First-principles data

Compound, Space group, Functional, Magnetic moment per atom [μ_B/atom]
triclinic Cl₈Li₃Pu₂, "P1̄, triclinic", r²SCAN, 0.85
monoclinic CrLi₂NiO₈P₂, "P2₁/m, monoclinic", r2SCAN+U, 0.00
cubic CoFeInTa, "F4̄3m, cubic", r²SCAN, 0.00
tetragonal Ga₂Ir₄MgMn, "P4/mmm, tetragonal", r²SCAN, 0.00
tetragonal Mn₅V₄Zn, "P4/mmm, tetragonal", r²SCAN, 0.00
tetragonal Al₂SbY₅, "I4/mcm, tetragonal", r²SCAN, 0.23
TlCoPaSe3, Cmcm, r2SCAN+rVV10, 0.17
tetragonal SnV₂, "I4/mmm, tetragonal", r²SCAN, 0.00
Cs2MnZr3O8, R3m, r2SCAN+U, 0.00
orthorhombic CrRh₂Ru, "Pmm2, orthorhombic", r²SCAN, 0.00
orthorhombic IrTaTiV, "Pmmm, orthorhombic", r²SCAN, 0.00
tetragonal AuBr₆K₂Mn, "I4/m, tetragonal", r2SCAN+U+rVV10, 0.40